First-principles data

Compound  Symmetry  Theory  net magnetic moment μ [μ_B/atom]
CuLuSn  P6₃mc  r²SCAN  0.00
BaPTe₃  P2₁/c  r2SCAN+rVV10  0.00